| formula | case | theory | remark | O 1s final-state shift vs. the substrate line [eV] |
|---|---|---|---|---|
| hydroxylated (0001) surface of wurtzite ZnO with 5.6 bridging OH groups per nm² | surface O atom (bonded to H and Zn; accepting an H bond from O; 0.2 Å above the adsorbate-free surface's top heavy atom) beside the adsorbed product of the step O-H* + ZrCl4 → O-ZrCl3* + HCl, coverage 0.92 per nm² | r2SCAN ΔSCF on r2SCAN+rVV10 geometries | its lab check passed, but had no case like this; the slab has an unscreened polarization field; the product may have lower forms | 1.09 |